DFT results

vdW-DF-cx gives Ga₂Ni₄FeMn (P4/mmm) a density of states within about 0.4 eV of the Fermi energy of 0.731 states/eV per atom, a spin polarization near E_F of -41.23 % and a largest on-site spin moment of 3.141 μB.